amorphous SnO2, reaction Sn-O + H2O → Sn-OH + H-O of one molecule with one Sn-O bond, lowest found in a search over such bonds / r²SCAN+rVV10 (remark: this method missed its lab check on reaction energies; a learned potential made the glass; the search is unsure in glasses with a metal; the attacked bond doesn't fully break) / ΔrE relative to the infinitely separated molecule and glass, negative if exoergic -1.64 eV
gaseous ethylamine (EtNH2), C atom (bonded to 3 H and C), isolated molecule / all-electron r²SCAN ΔSCF on r²SCAN+rVV10 geometries / shift in C 1s core ionisation energy relative to carbon attached to 4 H in CH4 gas -0.25 eV
3C-SiC (F-43m) with Se on 3.12% of the Si sites (1.5×10²¹ cm⁻³), periodic array of neutral dopants, at the undoped r2SCAN lattice, site symmetry -43m, no spin-orbit coupling / r²SCAN (remark: the same calculation in HSE06 missed its lab check; another form is close in energy, and other methods may prefer it) / computed energy gap change of the dopant-free host with an equal number of excess electrons in a homogeneous neutralizing background -0.027 eV / m*e,opt of the undoped host at matched carrier density with jellium compensation 0.411 m₀ / bare plasma energy of the jellium-doped host at the same electron density 3.18 eV
anatase TiO2 co-doped with 2 Y and 1 W on Ti sites per 16 formula units, energetically preferred among sampled configurations, mechanically free, P1 structure, axes a ≤ b of the anatase parent cell / GGA-PBEsol (remark: the same calculation in r2SCAN+rVV10 missed its lab check; the cell is polar, so this may be a frozen ferroelectric's response) / soft-mode frequency along the a axis 237 cm^-1 / wavenumber of the soft transverse optical phonon polarised along b 237 cm^-1 / soft phonon frequency for polarization along c 294 cm^-1 / soft-mode dielectric strength normalised to the sum over all polar phonons (E ∥ a) 0.11 / soft-mode share of the b-axis lattice permittivity 0.30 / c-axis soft-mode contribution normalized to the c-axis ionic dielectric constant 0.11
(100) ScF3 at the fivefold site, reaction Sc(CF3COO)* + 2 F* → Sc vacancy + ScF2(CF3COO)(g) at a top Sc atom (originally bonded to 5 F), in-plane supercell area: 1.62 nm2 / ωB97M-V//r²SCAN+rVV10 (remark: not checked against measurements; includes a rearrangement of the surface; the vacancy's form may be peculiar to r2SCAN+rVV10) / E_des of the etch product 5.93 eV
monoclinic HfO2 (#14), (W_Hf–Ca_Hf) defect complex, charge +1, spin 1/2, about C1 symmetry, nucleus: Ca with 7 O at 2.22 to 2.43 Å, part of the defect, 2.27 Å from the atom with the most spin / r²SCAN on HSE06 geometries (remark: this charge is never the stable one) / CQ(⁴³Ca) -1.74 MHz / Voronoi spin population of the atom -0.001 electrons
Zn on Si's site near the interface of amorphous SiO2 on amorphous InGaZnO4, 1.1 Å into the amorphous SiO2 from interface 1, at a site bonded to 4 O / TASK (remark: one site in one model; includes a wider rearrangement of the stack; involves a charge at which the stack's own anions bond to each other; not converged with the cell's size; the same calculation in HSE06 missed its lab check) / effective Hubbard correlation energy U of the defect at charge +1 1.23 eV / effective Hubbard correlation energy U of the defect at charge 0 -0.42 eV / effective Hubbard correlation energy U of the defect at charge -1 0.42 eV
gas-phase oxidative addition Rh(C2H4)Cp + HBr → RhH(C2H4)CpBr / ωB97X-D3(BJ) / Rh partial charge in the first reactant (Hirshfeld scheme) 0.31 e / length of the reacting Br–H bond in the second reactant 1.42 angstrom / Br-H Mayer BO (reacting bond, reactant 2) 0.99 / Hirshfeld atomic charge q(Br) in the second reactant -0.10 e
one NO molecule on free-standing graphene with a six-atom hole (one ring) whose 6 rim atoms each carry one H / rev-vdW-DF2 on r²SCAN+rVV10 geometries (remark: r2SCAN+rVV10 missed its lab check on the few such cases measured) / physisorption energy (negative if bound) -0.185 eV
hydroxylated wurtzite ZnO(10-10) with 3.0 terminal OH, 3.0 bridging OH and 3.0 H2O per nm², Si atom (in C3H9Si; bonded to 3 C, and to O of the surface) of the adsorbed product of the step O-H* + SiMe3(NMe2) → O-SiMe3* + HNMe2, θ = 0.75 nm⁻² / HSE06 ΔSCF on r²SCAN+rVV10 geometries (remark: its lab check passed, but had no case like this; the product may have lower forms) / Si 2p3/2 binding energy (referenced to the vacuum level of the adsorbate-free surface, calibrated to one measured line) 105.12 eV
pristine TiN(100), C atom (in CH3Cl2Si; bonded to 3 H and Si) of reacted SiMeCl3 (split into CH3Cl2Si (on Ti) and Cl (on Ti)), θ = 0.86 nm⁻² / r²SCAN on r²SCAN+rVV10 geometries (remark: other products may be lower; the hole is probably overscreened in this small cell; a charge-transfer final state, so the main line may lie higher) / QTAIM charge of C in the presence of the core hole, including the hole's charge -1.38 e / extra electrons in the adsorbate's Bader volumes with the core hole relative to the ground state (overestimate of charge transfer) 0.51
wet-etch reaction in which aqueous HF2⁻ breaks the Si-Si bond of silicon modeled as a Si(SiH3)F2-SiH3 cluster, 4 additional explicit water molecules, 1 M etchant, associative mechanism / LC-ωPBE-D3(BJ)/SMD//B3LYP-D4 (remark: this method missed its lab check) / G(product complex) − G(separated reactants) at 25 °C -118.5 kJ/mol
a-Ga-Zn-O (cation ratio Ga:Zn = 5:1), O atom (neighbours Ga at 1.82 Å (which has 4 O), Ga at 1.90 Å (4 O), Zn at 2.03 Å (4 O)), sample 4, generated by quenching, no defect introduced, smeared by 1 eV, energy axis anchored to the peak position measured for ZnO / LAK with a full core hole on r²SCAN geometries (remark: such values missed their lab check; a learned potential made the glass) / onset energy of the oxygen K-edge NEXAFS spectrum at the 0.25 Mb level 532.58 eV / O K-edge absorption centroid position in the 528–548 eV window 538.69 eV / position of the 1st of 4 absorption peaks at the O K edge 534.2 eV / O K-edge XAS peak position (peak 2 of 4) 535.8 eV / O K-edge absorption peak energy (3rd of 4 peaks) 539.2 eV / photon energy of the 4th of 4 absorption maxima at the oxygen K edge 546.9 eV
amorphous oxide with a metal composition of In:Ga:Zn = 2:1:3, In atom (with a share of the trapped electrons; neighbours O at 2.10, 2.10 and 2.38 Å; nearest metal Zn at 2.64 Å; 1.61 Å from the defect) at an O vacancy (charge 0; the missing O was bonded to 2 In and 2 Zn; nearest metals In at 1.6 Å, Zn at 1.8 Å, In at 2.3 Å, Zn at 2.5 Å and Zn at 3.4 Å) / LAK ΔSCF on r²SCAN geometries (remark: not checked against measurements; a learned potential made the glass) / indium 3d core-level binding energy minus its mean value in the film without defects -0.29 eV
amorphous oxide with a metal composition of In:Ga:Zn = 2:3:1, O atom (neighbours Zn at 1.98 Å (which has 5 O), In at 2.14 Å (6 O), In at 2.22 Å (4 O), In at 2.35 Å (6 O); 3.53 Å from the defect) at an O vacancy (charge 0; the missing O was bonded to 1 In, 1 Ga and 1 Zn; nearest metals In at 1.8 Å, Ga at 2.0 Å, Zn at 2.2 Å, In at 3.3 Å and In at 3.5 Å) / r²SCAN with a full core hole (remark: such values missed their lab check; a learned potential made the glass; includes a lasting rearrangement of the glass) / O K-edge XANES onset shift (same atom, with defect minus without) -0.20 eV / E_centroid(with defect) − E_centroid(without defect) for the same atom's O K-edge absorption 0.19 eV
a-In-Ga-O (cation ratio In:Ga = 2:1), O atom (bonded to 1 In and 2 Ga; to 2 In and 2 Ga without the defect; 2.63 Å from the defect) at interstitial H (charge -1; as a hydroxyl; nearest metals In at 2.6 Å, In at 2.8 Å, In at 2.8 Å, In at 2.8 Å and Ga at 2.8 Å) / r²SCAN (remark: such values missed their lab check; a learned potential made the glass; metals trap two of the electrons, and in HSE06 such forms are almost never as stable as charge +1; includes a lasting rearrangement of the glass) / ¹⁷O C_Q 5.14 MHz / quadrupolar asymmetry parameter ηQ 0.25
clean GaN(10-10), ordered monolayer of the carboxylic acid C13H10O2 (R-COOH → RCOO* + H*, R = biphenyl-4-yl, H* on a surface anion) / optB88-vdW on rev-vdW-DF2 geometries (remark: not checked against measurements; a small difference, which magnifies errors) / reaction energy ΔEr per molecule inserted into the monolayer (from 2.43 to 3.04 molecules/nm², negative if downhill) -5.0 eV / reaction energy ΔEr per molecule inserted into the monolayer (from 3.04 to 4.06 molecules/nm², negative if downhill) -3.4 eV
the gas-phase protolysis MoCl3I2 + HI → MoCl2I3 + HCl / transition-state theory with Eckart tunneling on ωB97M-V//ωB97X-D3(BJ) (remark: this method missed its lab check on rates) / base-10 logarithm of the limiting high-pressure rate constant k∞ in cm³ molecule⁻¹ s⁻¹ at 100 °C -19.4 / base-10 logarithm of the limiting high-pressure rate constant k∞ in cm³ molecule⁻¹ s⁻¹ at 200 °C -18.3 / base-10 logarithm of the limiting high-pressure rate constant k∞ in cm³ molecule⁻¹ s⁻¹ at 300 °C -17.5 / base-10 logarithm of the limiting high-pressure rate constant k∞ in cm³ molecule⁻¹ s⁻¹ at 400 °C -16.9
H-covered Si0.5Ge0.5(100) surface (2×1, 1 H on each dimer atom), etch step (*Ge)2(*SiH)Ge• + NF3(g) → (*Ge)2(*SiH)GeF + NF2(g) (the dangling bond taking F from NF3), lateral cell size: 1.22 nm² / r²SCAN+rVV10 (remark: one random arrangement of the alloy) / Ge-F distance at the transition state (a bond that the reaction forms) 2.57 Å / fluorine–nitrogen separation in the transition state for the bond that breaks 1.55 angstrom / lower bound for the imaginary wavenumber at the transition state 442 cm^-1
gaseous Mo(EtCp)H2, name: (ethylcyclopentadienyl)dihydridomolybdenum / CCSD(T)//ωB97X-D3(BJ) (remark: not checked against measurements) / IP_vert 7.60 eV / ionization energy (adiabatic, cation rearranged) 6.43 eV / electron affinity at the fixed neutral geometry 0.79 eV
splitting of cyclo[CH(O)CH2CH2CHCHCH2CH2CH] into cycloocta-1,5-diene and atomic oxygen on iridium (100) (all species adsorbed), cod: 1,5-cyclooctadiene / r²SCAN+rVV10//rev-vdW-DF2 (remark: the same calculation in rev-vdW-DF2 missed its lab check) / barrier height from the adsorbed reactant to the transition state 0.92 eV
pristine AlN(10-10), Si atom (in C5H16NSi2; bonded to N and 3 C) of reacted SiMe3(NHSiMe3) (split into C5H16NSi2 (on Al and N) and CH3 (on Al)), θ = 0.59 nm⁻² / r²SCAN+rVV10 (remark: other products may be lower) / bonded Si–N distance 1.83 angstrom / length of the shortest silicon–carbon bond 1.85 angstrom / longest Si–C bond length 1.87 angstrom / height relative to the topmost heavy atom of the surface before adsorption 3.3 angstrom
amorphous oxide with a metal composition of In:Ga:Zn = 1:4:1, Zn atom (bonded to 4 O; 2.64 Å from the defect) at an O vacancy holding one H (charge -1; as H on metal; the missing O was bonded to 2 Ga and 1 Zn; nearest metals Ga at 1.5 Å, Ga at 1.5 Å, Zn at 2.1 Å, Zn at 3.5 Å and Zn at 3.6 Å) / r²SCAN (remark: such values missed their lab check; a learned potential made the glass; metals trap two of the electrons, and in HSE06 such forms are almost never as stable as charge +1) / ⁶⁷Zn quadrupole coupling constant (C_Q) 39.8 MHz / quadrupolar asymmetry parameter ηQ 0.66
ordered Hf0.5Zr0.5O2 (#7), (Sr_Hf–F_O) defect complex, ordered phase of the alloy, minimum-energy defect configuration at each q / HSE (remark: not checked against measurements) / minimum principal component of the elastic dipole tensor, charge state -1, Fermi level at the valence band maximum (positive for expansion) 13.9 eV / elastic dipole P_mid (intermediate eigenvalue, positive for outward expansion of the crystal), charge -1, EF = VBM 16.8 eV / largest principal value of the elastic dipole tensor in charge state -1 with the Fermi level at the VBM (positive for lattice expansion) 23.9 eV
bixbyite In2O3(111) hydroxylated with 3.4 bridging OH nm⁻², etch step *In + *OH + HCl(g) + H2O(g) → *In-Cl + H2O(g) + H2O(g) (HCl turning OH into H2O, with H2O as the proton's relay), lateral cell size: 1.78 nm² / HSE06-D3(BJ)//r²SCAN+rVV10 / computed thin-slab energy gap before the reaction step, taking surface states into account 2.70 eV / energy of the highest occupied state of the initial slab, referenced to vacuum -6.47 eV / energy of the lowest unoccupied state of the initial slab, referenced to vacuum -3.77 eV / computed thin-slab E_gap incl. surface states after reaction and desorption of any volatile product 2.72 eV / E_HOMO − E_vac of the slab (after the step, any gaseous product desorbed) -6.82 eV / bottom of the slab's unoccupied states relative to vacuum at the end of the step, with any evolved gas removed -4.10 eV
bare RuAl(110), ordered monolayer of the phosphonic acid C12H24F3O3P (R-PO(OH)2 → RPO3H* + ½ H2, R = 12,12,12-trifluorododecyl), 3.19 molecules per nm², 2 per cell / rev-vdW-DF2 (remark: this kind of calculation missed its lab check; r2SCAN+rVV10's magnetism here may be an artefact; such tilts were far too large) / average chain tilt angle with respect to the surface normal 56 deg
the gas-phase dissociative ionization e⁻ + AlMe2(hmds) → AlMe(hmds) + CH3⁺ + 2 e⁻, hmds: bis(trimethylsilyl)amido / ωB97M-V//ωB97X-D3(BJ) (remark: not checked against measurements) / thermodynamic threshold energy at 0 K 13.45 eV
second intermediate in the aqueous cleavage of the Si-Si bond of Si(OH)3-Si(SiH3)2GeH3 (a cluster model of SiGe) by F⁻, 3 further explicit waters, etchant at 1 mol/L, associative path; at this point: with the bond broken and a new group on the center / ωB97M-V/SMD//B3LYP-D4 / intrinsic atomic orbital (IAO) charge on the Si center 1.99 e / IAO atomic charge on the departing Si atom -0.47 e / Si-F Wiberg bond order (new bond) 0.61
gaseous TiHCl, name: chlorohydridotitanium / G0W0@ωB97X-D3(BJ)//ωB97X-D3(BJ) (remark: not checked against measurements) / BE of occupied level 7 (levels counted from the highest, degeneracies grouped) 12.6 eV / BE of occupied level 8 (levels counted from the highest, degeneracies grouped) 23.9 eV
Cu(111)/Si-terminated 3C-SiC(111) coincidence interface containing V, 1 solute per 0.72 nm², 13:9 surface unit cell match, twist angle 13.9°, SiC strain -1.4% and -1.4% / r²SCAN (remark: not checked against measurements; an idealized interface, with no sites tried inside the SiC) / E_seg,min (from a bulk Cu substitutional site, negative if bound) -0.91 eV
alpha-Al2O3, (V_Al–Ca_Al) defect complex, charge -3, spin 1/2, about C1 symmetry, nucleus: O with 3 Al at 1.79 to 1.91 Å, 2.2 Å from the atom with the most spin / HSE / isotropic ¹⁷O HFCC -62.5 MHz / ¹⁷O anisotropic HFCC A_aniso (A∥ = A_iso + 2A_aniso) -39.8 MHz / ¹⁷O quadrupolar coupling constant CQ 5.84 MHz / electric field gradient asymmetry parameter 0.70 / Voronoi spin population of the atom 0.235 electrons / atomic s spin population ρs (PAW sphere) 0.009 electrons
bare monoclinic ZrO2(-111), etch step NF3(g) → 2 F (each on 1 Zr) + F (on 2 Zr) + N (on 1 O), which forms NO, with the surface's Zr-O and Zr-O parted, where the NO is held as a cation (NF3 breaking its N-F bond), 1.33 nm² cell / transition-state theory on rev-vdW-DF2//r²SCAN+rVV10 (remark: not checked against measurements) / log10 of the gas-surface reaction rate per open site in s⁻¹ at 1 Torr and 25 °C, gas phase as the initial state 3.5 / log10 of the gas-surface reaction rate per open site in s⁻¹ at 1 Torr and 250 °C, gas phase as the initial state 2.7 / log10 of the gas-surface reaction rate per open site in s⁻¹ at 1 Torr and 600 °C, gas phase as the initial state 2.5 / log10(k/s⁻¹) from the adsorbed state at 25 °C 9.9 / log10(k/s⁻¹) from the adsorbed state at 250 °C 10.9 / log10(k/s⁻¹) from the adsorbed state at 600 °C 11.5